Calculated properties

r2SCAN+rVV10 run on bare W(110), reaction [C6H5N]H* + HfCp(NMe2)3 → [C6H5N]Hf(C5H5)(NMe2)2* + HNMe2 (HfCp(NMe2)3 = (cyclopentadienyl)tris(dimethylamido)hafnium) at a full inhibitor layer of aniline (bound by aniline → C6H6N* + ½ H2; 2.7 per nm²), 1.48 nm² cell finished: shorter of the two H-N distances involved in the reaction at the transition state = 1.28 Å, transition-state H-N distance of the reacting pairs, longer of the two = 1.30 Å, shorter of the two Hf-N distances involved in the reaction at the transition state = 2.24 Å, transition-state Hf-N distance of the reacting pairs, longer of the two = 2.40 Å